First-principles data

Q: What does TASK give for oxygen vacancy with incorporated hydrogen near the interface between amorphous SiO2 and the amorphous InGaZnO4 beneath it (3.1 Å deep in a-InGaZnO4, measured from interface 2) (remark: one site in one model; a metastable level in HSE06; the glass itself may hold the carrier; the passivant doesn't stay bonded at the defect; its depth differs with its charge; the same calculation in HSE06 missed its lab check)?
A: The transition level above valence band of amorphous InGaZnO4 (+2/+1) is 0.67 eV.